{"compound": "Ge2 Nb1 Si2 Ti3", "space_group": "Pmmm, No. 47", "method": "DFT (r2SCAN)", "volume [Å³/atom]": 16}
{"compound": "β-Ge3N4", "space_group": "P63/m", "system": "+2% biaxial strain in the (0001) plane", "method": "r²SCAN+D3(BJ)", "mean electron effective mass [m_e]": 0.21}
{"compound": "Cu4 H1 N1", "space_group": "P-43m, No. 215", "method": "SevenNet-l3i5 (machine-learned potential)", "remark": "without LO-TO splitting", "highest zone-center phonon frequency [cm-1]": 1166}
{"compound": "GaAl3N4", "space_group": "P-4m2", "system": "-3.6% biaxial strain in the (110) plane, other dimensions held", "method": "DFT (PBEsol)", "mean electron effective mass [m_e]": 0.37}
{"compound": "B5 P6 Sb1", "space_group": "Amm2, No. 38", "method": "GFN1-xTB (tight binding)", "volume [Å³/atom]": 17}
{"compound": "Bi1 Cs1 Nb2 O7", "space_group": "P4/mmm, No. 123", "method": "DFT (PBE)", "formation energy [eV/atom]": -2.3}
{"compound": "Sb4GaVO10", "space_group": "Cm", "system": "-1.6% biaxial strain in the (001) plane", "method": "PET-OMat-S (machine-learned potential)", "energy relative to the unstrained cell [meV/atom]": 2.641, "mean in-plane stress, positive in tension [GPa]": -1.771}
{"compound": "La1 O6 Sb1 Ti2", "space_group": "Cm, No. 8", "system": "4 GPa", "method": "DFT (PBEsol)", "theoretical band gap [eV]": 0.0}